[PET-MAD-S 1.6 (machine-learned potential)] PbMg3Se2Te2 [Amm2]: B0 = 35 GPa
[PBEsol] SnZnS₂ [No. 5]: B0 = 50 GPa